Compound; Symmetry; Method; Energy of formation [eV/atom]
GaPd2Mg2; No. 71; PET-OMat-S (machine-learned potential); -0.61
WVSi2C4; No. 156; BLYP; -0.04